Computed values

PBEsol predicts that RbZn2Br5 (space group C2) has an elastic Debye temperature of 106.0 K.

r2SCAN gives Cd6S5Se (space group P31m, no. 157) an energy of formation of -0.79 eV per atom.

PET-OMat-S (machine-learned potential) predicts that NiCuGaAl (space group F-43m, no. 216) has a lowest optical phonon at the zone centre (negative if imaginary) of 132.8 cm⁻¹.

r2SCAN gives Si8C2SnGe5 (space group Fmm2) (+1.5% shear strain between [100] and [010]) a computed band gap of 0.00 eV.

r2SCAN gives Co2Ni3Si10 (space group Immm) (+2.4% biaxial strain in the (001) plane, other dimensions held) a density of states within about 0.4 eV of the Fermi level of 0.174 states/eV per atom, an energy relative to the unstrained cell of 18.45 meV/atom and a mean in-plane stress, positive in tension of 9.220 GPa.

WC gives BaCrS2 (space group P4/nmm, no. 129) (-1.5% biaxial strain in the (001) plane) a density of states within about 0.2 eV of the Fermi level of 0.133 states/eV per atom, a spin polarisation near the Fermi level of 58.32 % and a largest spin moment on one atom of 3.576 μB.

r2SCAN predicts that Mo3Pt4Co (space group Cmm2, no. 35) has a density of 15.84 g/cm³, a mean distance to the nearest neighbour of 2.642 Å, a lattice constant a of 5.412 Å, a lattice constant b of 7.754 Å, a lattice constant c of 5.631 Å and a mean distance from the Pt site to its 12 nearest neighbours of 2.772 Å.

r2SCAN predicts that Zr2Mo3WO16 (space group P1, no. 1) (+1% biaxial strain in the (001) plane, other dimensions held) has an energy relative to the unstrained cell of 1.712 meV/atom and a mean in-plane stress, positive in tension of 2.498 GPa.